Computed values

r2SCAN+rVV10 predicts that β-chromium oxyhydroxide (Pmn2_1) has a maximum on-site magnetic moment of 2.37 μ_B, a spontaneous magnetization of 0.00 T and a min(E_non-FM) − EFM of -16 meV per magnetic atom.
DFT-r2SCAN predicts that Fe7NiN2 (P4mm) has a maximum on-site magnetic moment of 2.87 μ_B, a spontaneous magnetization of 2.17 T, an absolute spin polarisation at the Fermi level of 83 % and a min(E_non-FM) − EFM of 29 meV per magnetic atom.
DFT-PBE gives Mn3RhN (P-4m2) a maximum on-site magnetic moment of 2.50 μ_B, a spontaneous magnetization of 0.00 T, an absolute spin polarisation at the Fermi level of 0.0 % and a min(E_non-FM) − EFM of -273 meV per magnetic atom.
r2SCAN+U predicts that GaVO3 (R3c) has a maximum on-site magnetic moment of 1.56 μ_B, a spontaneous magnetization of 0.47 T and a min(E_non-FM) − EFM of 6 meV per magnetic atom.
r2SCAN+rVV10 predicts that Mn3CoSi (P2_13) (remark: the magnetic order is undecided) has a maximum on-site magnetic moment of 3.51 μ_B, a spontaneous magnetization of 0.65 T, an absolute spin polarisation at the Fermi level of 30 % and a min(E_non-FM) − EFM of -70 meV per magnetic atom.
DFT-r2SCAN predicts that ZnMn2F6 (P4_2/mnm) has a maximum on-site magnetic moment of 4.22 μ_B, a spontaneous magnetization of 0.00 T and a min(E_non-FM) − EFM of -15 meV per magnetic atom.
r2SCANh gives CuGaO(PO4) (C2/c) a maximum on-site magnetic moment of 0.73 μ_B, a spontaneous magnetization of 0.00 T and a min(E_non-FM) − EFM of -2 meV per magnetic atom.
r2SCAN+U gives ScWO4 (Pmc21) (remark: the magnetic order is undecided) a maximum on-site magnetic moment of 0.44 μ_B, a spontaneous magnetization of 0.15 T and a min(E_non-FM) − EFM of 0.0 meV per magnetic atom.